Simulation summary

According to LDA, rutile TiO2 with 2 In for Ti and 1 O vacancy in 12 formula units (lowest arrangement found, stress-free, space group Pm, the ideal rutile cell's axes a ≤ b, single domain at 0 K and fixed strain) (remark: the same calculation in r2SCAN+rVV10 missed its lab check; the rutile cell can't hold a distortion that may lower it; the cell is polar, so this may be a frozen ferroelectric's response; undoped rutile TiO2 comes out much too soft) has a minimum principal static relative permittivity of 27.7, a second-largest eigenvalue of the total (electronic + ionic) dielectric tensor of 66.2 and a static relative permittivity ε_r (maximum principal value) of 106. At the LAK level, F replacing O in the TiN(001)/m-ZrO2(010)/TiN(001) stack with 5.5 additional O per square nanometre (4.6 Å from the electrode's outer plane at interface 1, in the monoclinic ZrO2, at a site bonded to 3 Zr, 9.2×10¹³ per cm²) (remark: one site in one model; not checked against measurements) shows a defect formation energy at the electrode Fermi level, referenced to F2 and O2 molecules of -0.60 eV. At the ωB97M-V//ωB97X-D3(BJ) level, the gas-phase dissociation MoO2Cl(OMe)⁺ → MoOCl(OMe)⁺ + O (remark: not checked against measurements) shows a dissociation energy at 0 K of 3.59 eV. At the r²SCAN ΔSCF on r²SCAN+rVV10 geometries level, a C atom (in C6H19AlHfN3O2; bonded to 3 H and N; one of 6 alike) of the adsorbed product of the step Al-O-H* + Hf(NMe2)4 → Al-O-Hf(NMe2)3* + HNMe2 (earlier: AlMe3 monomer binds at O-H and loses Me as CH4, then H2O replaces the grafted group's Me with OH, releasing CH4 (twice)) on (101) surface of α-cristobalite SiO2 with a single-silanol density of 4.9 nm⁻² (coverage 0.61 per nm²) (remark: not checked against measurements; the product may have lower forms) shows a C 1s core-level shift with respect to C bound to 3 H and N in gas-phase Hf(NMe2)4 of -0.11 eV, an initial-state contribution to the C 1s core-level shift relative to C bonded to 3 H and N in gas-phase Hf(NMe2)4 of 0.45 eV and a C 1s BE shift, final-state part (ref. C bonded to 3 H and N in TDMAH gas) of -0.56 eV.